formula & case & theory & remark & spin density integrated over the atom's Voronoi cell [electrons] \\
\hline
ferroelectric orthorhombic HfO₂ & N_O–N_O complex, charge +3, spin 1/2, on the O site with 3 Hf at a mean 2.10 Å and the O site with 4 Hf at a mean 2.18 Å, about C1 symmetry, nucleus: O with 4 Hf at 2.14 to 2.28 Å, 4.39 Å from the atom with the most spin & r2SCAN on HSE06 geometries & the electron may be partly the host's own & 0.008 \\